Calculated properties

When a 2D slab of WReSSe3 is calculated with r²SCAN (remark: doubtful), the work function is 4.20 eV.
We ran GGA-PBEsol on a 2D slab of VS2 and found that its work function is 5.49 eV.
When a 2D slab of NbS2 (strained +3% along both in-plane axes) is calculated with GGA-PBEsol, the work function is 6.18 eV.
We ran RPBE on a 2D slab of MoSeTe (strained +1.5% along both in-plane axes) and found that its work function is 4.67 eV.
When a 2D slab of Zr2TaNbS4Se4 is calculated with LDA (remark: doubtful), the work function is 5.47 eV.
When a 2D slab of Co2AsI (lattice parameters set to Fe2AsI values) is calculated with GGA-PBEsol (remark: doubtful), the work function is 4.65 eV.
We ran LDA+SOC on a sheet of TiSSe and found that its work function is 5.61 eV.
When a 2D slab of CrTe2 is calculated with GGA-PBEsol, the work function is 5.08 eV.
When a 2D slab of WReSe4 (strained +3.6% along both in-plane axes) is calculated with r2SCAN+rVV10, the work function is 5.09 eV.
We ran rVV10 on a 2D slab of PdTaNbTe6 and found that its work function is 4.63 eV.
We ran GGA-PBEsol on a sheet of V2Se2Te (remark: doubtful) and found that its work function is 4.99 eV.
When a 2D slab of Hf2TiSe6 (uniaxial strain ε_yy = +2%, y in-plane and ⊥ shortest lattice vector) is calculated with GGA-PBEsol, the work function is 5.26 eV.
When a 2D slab of MoReSe4 (uniaxial Δa/a_0 = +1.5%, with a the shortest lattice vector) is calculated with rev-vdW-DF2, the work function is 4.45 eV.
When a 2D slab of HfSnSe2Te2 (uniaxial strain ε_yy = +1%, y in-plane and ⊥ shortest lattice vector) is calculated with GGA-PBEsol (remark: doubtful), the work function is 5.51 eV.
When a 2D slab of FeVSe2Te2 (lattice parameters set to FeVS2Te2 values) is calculated with MS2 (remark: doubtful), the work function is 4.28 eV.
When a 2D slab of CuCdAsBr is calculated with PBEsol+SOC (remark: doubtful), the work function is 5.16 eV.
We ran r²SCAN on a 2D slab of SnSSe (lattice parameters set to WSSe values) (remark: doubtful) and found that its work function is 5.51 eV.
When a 2D slab of NbSSe (strained +1.5% along both in-plane axes) is calculated with r²SCAN (remark: doubtful), the work function is 6.00 eV.
When a 2D slab of NbSnS4 is calculated with AM05, the work function is 5.61 eV.
When a 2D slab of PbGeS2Se2 (strained +1.6% along both in-plane axes) is calculated with GGA-PBE, the work function is 6.00 eV.
When a 2D slab of PbSnGeTe4 is calculated with GGA-PBEsol (remark: doubtful), the work function is 5.15 eV.
When a sheet of VOBr is calculated with GGA-PBEsol, the work function is 4.93 eV.
When a 2D slab of C is calculated with GGA-PBE, the work function is 4.24 eV.
We ran LDA on a sheet of SnGaSbTe4 (remark: doubtful) and found that its work function is 4.80 eV.
We ran GGA-PBE on a sheet of ZnIn2S4 (remark: doubtful) and found that its work function is 4.39 eV.
We ran WC on a 2D slab of V2GeO2 and found that its work function is 5.35 eV.
When a 2D slab of Hf2TiSe3Te3 (strained +1% along both in-plane axes) is calculated with GGA-PBEsol, the work function is 4.98 eV.
When a 2D slab of MnFeF4 is calculated with GGA-PBEsol, the work function is 4.77 eV.
When a 2D slab of HfSeTe (strained +2% along both in-plane axes) is calculated with GGA-PBEsol, the work function is 4.76 eV.
We ran PBE+rVV10L on a sheet of SnZrTe4 and found that its work function is 5.27 eV.
We ran revPBE on a 2D slab of NbSe2 (uniaxially strained in-plane by +2.4%, normal to a shortest lattice vector, remaining dimensions unchanged) and found that its work function is 5.49 eV.
When a sheet of NbWTe4 (+3% biaxial strain in its plane) is calculated with r²SCAN, the work function is 5.09 eV.